Calculated properties

According to DFT (r2SCAN), NASICON-type PbZr4(PO4)6 has a P 3p orbital occupancy per atom of 1.0, a P 3p-band center vs. VBM (occupied states) of -4.89 eV, an O 2p orbital occupancy per atom of 5.0 and an O 2p-band center vs. VBM (occupied states) of -2.56 eV.

At the DFT (r2SCAN) level, hexagonal ZrIrIn (P-62m) shows a Zr 4d orbital occupancy per atom of 3.0, a Zr 4d-band center vs. E_F (occupied states) of -2.42 eV, an Ir 5d orbital occupancy per atom of 8.0, an Ir 5d-band center vs. E_F (occupied states) of -2.79 eV, an In 5s orbital occupancy per atom of 1.1 and an In 5s-band center vs. E_F (occupied states) of -6.44 eV.

According to DFT (r2SCAN), trigonal PdCu3Au7 (P3m1) has a Pd 4d orbital occupancy per atom of 9.5, a Pd 4d-band center vs. E_F (occupied states) of -2.47 eV, a Cu 3d orbital occupancy per atom of 9.8, a Cu 3d-band center vs. E_F (occupied states) of -2.26 eV, an Au 5d orbital occupancy per atom of 9.8 and an Au 5d-band center vs. E_F (occupied states) of -4.40 eV.

At the DFT (r2SCAN) level, orthorhombic Sr2CaWN4 (Pmn21) shows a W 5d orbital occupancy per atom of 3.5, a W 5d-band center vs. VBM (occupied states) of -3.15 eV, a N 2p orbital occupancy per atom of 4.5 and a N 2p-band center vs. VBM (occupied states) of -1.79 eV.

According to r²SCAN+rVV10, orthorhombic C14H10N6S4Zn (P21212) has a Zn 3d orbital occupancy per atom of 9.9, a Zn 3d-band center vs. VBM (occupied states) of -5.02 eV, a C 2p orbital occupancy per atom of 2.4, a C 2p-band center vs. VBM (occupied states) of -5.17 eV, a N 2p orbital occupancy per atom of 3.6 and a N 2p-band center vs. VBM (occupied states) of -4.47 eV.

At the DFT (r2SCAN) level, tetragonal Tl5IF8 (I-4) shows a Tl 6s orbital occupancy per atom of 1.8, a Tl 6s-band center vs. VBM (occupied states) of -2.59 eV, a Tl 6p orbital occupancy per atom of 0.6, a Tl 6p-band center vs. VBM (occupied states) of -2.85 eV, an I 5p orbital occupancy per atom of 3.0 and an I 5p-band center vs. VBM (occupied states) of -3.96 eV.

According to DFT (r2SCAN), WNi5Rh2 (C2/m) has a W 5d orbital occupancy per atom of 4.9, a W 5d-band center vs. E_F (occupied states) of -3.60 eV, a Ni 3d orbital occupancy per atom of 8.8, a Ni 3d-band center vs. E_F (occupied states) of -2.09 eV, a Rh 4d orbital occupancy per atom of 8.3 and a Rh 4d-band center vs. E_F (occupied states) of -3.24 eV.

At the DFT (r2SCAN) level, Sc4AsPSe2 (P2/m) shows a Sc 3d orbital occupancy per atom of 1.9, a Sc 3d-band center vs. E_F (occupied states) of -3.28 eV, an As 4s orbital occupancy per atom of 1.6, an As 4s-band center vs. E_F (occupied states) of -11.67 eV, an As 4p orbital occupancy per atom of 4.1 and an As 4p-band center vs. E_F (occupied states) of -3.47 eV.